{"formula": "ordered AuCd0.5Zn0.5", "sg": "P4/mmm", "xc": "r²SCAN", "formation enthalpy [eV/atom]": -0.22}
{"formula": "Zr6CN4O", "sg": "C2", "case": "+3% biaxial strain in the (001) plane", "xc": "PET-OMat-S (machine-learned potential)", "average volume per atom [Å3/atom]": 12.8}
{"formula": "CsGeTaS5", "sg": "P-1", "xc": "HSE", "computed min. direct gap [eV]": 1.848}
{"formula": "Cs2KVBr6", "sg": "Fm-3m", "case": "spins alternating (111) planes", "xc": "r²SCAN", "average volume per atom [Å3/atom]": 36.2}
{"formula": "ZnSnSe2", "sg": "P4/mmm", "xc": "LDA", "density of states within about 0.2 eV of the Fermi energy [states/eV per atom]": 0.231, "mean Fermi velocity ⟨v_F⟩ [10⁵ m/s]": 8.182}
{"formula": "WNi7", "sg": "Fm-3m", "xc": "r²SCAN", "remark": "doubtful: it includes the strain energy of another functional's geometry", "formation enthalpy [eV/atom]": 0.06}
{"formula": "Ni3As2SnP5", "sg": "P21/m", "xc": "GGA-PBE", "largest local magnetic moment (spin contribution) [μB]": 0.000}
{"formula": "NbHf2Se3Te3", "sg": "P3m1", "xc": "rev-vdW-DF2", "density of states within about 0.2 eV of the Fermi energy [states/eV per atom]": 0.453}
{"formula": "SnAlZnSc", "sg": "Pmmm", "xc": "revTPSS", "remark": "doubtful: it includes the strain energy of another functional's geometry", "formation enthalpy [eV/atom]": -0.42}
{"formula": "Ni4ZrHf2Sb4", "sg": "I-42m", "xc": "GGA-PBEsol", "remark": "doubtful: the k-points may have missed a band edge, or a crossing of bands", "effective mass of electrons [m0]": 1.06}
{"formula": "AlPt2Pd2", "sg": "I4/mmm", "xc": "LDA", "density of states within about 0.2 eV of the Fermi energy [states/eV per atom]": 0.983}
{"formula": "Co4WNb5", "sg": "P4/mmm", "case": "+1.5% uniaxial strain along [001], other dimensions held", "xc": "HSE", "computed E_gap [eV]": 0.00}
{"formula": "Ag8TaZr", "sg": "Cmmm", "xc": "RPA@r2SCAN", "formation enthalpy [eV/atom]": 0.11}
{"formula": "Co6WTa", "sg": "Pmm2", "case": "-2% biaxial strain in the (001) plane", "xc": "HSE", "computed E_gap [eV]": 0.00}
{"formula": "Pd2Te3", "sg": "R-3m", "xc": "r2SCAN+rVV10", "formation enthalpy [eV/atom]": -0.34}
{"formula": "La6BiSe8", "sg": "Fm-3m", "xc": "r²SCAN", "average volume per atom [Å3/atom]": 30.2}